First-principles data

At the hybrid DFT (HSE06) level, the (010) surface of F7 Sr1 Ta1 in P21/m (7.2 Å thick layer) shows a surface formation energy of 0.2 J/m2.

According to hybrid DFT (HSE06), the (100) surface of HfMn4As2 in P42/mnm (3.5 Å film) (remark: doubtful: it includes the strain energy of another functional's geometry) has a surface formation energy of 0.3 J/m2.

At the SevenNet-0 (machine-learned potential) level, the (110) surface of AgZn4 in I4/m (13.0 Å film) shows a surface formation energy of 0.8 J/m2.

According to PET-OMat-S (machine-learned potential), the (010) surface of Ni5 Ru1 in Pmmn (7.5 Å thick layer) has a surface formation energy of 2.2 J/m2.